DFT results

Crystal; Case; Theory; Remark; (+3/+2) charge transition level above the VBM of GaN [eV]; Depth of the (+3/+2) level below the GaN conduction band minimum [eV]; Thermodynamic charge-state transition energy (+3/+2) measured from the valence band top of amorphous SiO₂ [eV]; EC − Et (+3/+2, a-SiO₂) [eV]
N_O substitutional defect near the SiO₂/GaN interface, polar-face model; a-SiO₂/GaN(0001) Ga-face, interface 1, 1.3 Å into the a-SiO₂, site bonded to 1 Ga and 1 Si; hybrid DFT (HSE06); "one site in one model; a metastable level; includes a wider rearrangement of the stack; not converged with the cell's size; this method missed its lab check"; 1.56; 1.65; 2.60; 4.87